Computed values

1. FePd (R-3m), -2% biaxial strain in the (0001) plane: DFT (PBEsol) strain normal to the (0001) plane 1.375 %
2. Li2ClBr (P3m1, trigonal), -1% (0001) biaxial strain: DFT (PBEsol) strain normal to the (0001) plane 1.060 %
3. HfSiO4 (R-3m), +0.75% biaxial strain in the (0001) plane: DFT (PBE) strain normal to the (0001) plane -0.884 %
4. SnSi11 (R3, rhombohedral), +4.5% (0001) biaxial strain: DFT (LDA) strain normal to the (0001) plane -1.445 %